DFT results

wurtzite InN (P63mc), Fe on In's site
functional: DFT-r2SCAN
d_NN(Fe–N) at q = +3: 1.78 angstrom
off-center displacement of Fe (charge state +3): 0.01 angstrom
d_NN(Fe–N) at q = +2: 1.85 angstrom
off-center displacement of Fe (charge state +2): 0.01 angstrom
d_NN(Fe–N) at q = +1: 1.94 angstrom
off-center displacement of Fe (charge state +1): 0.01 angstrom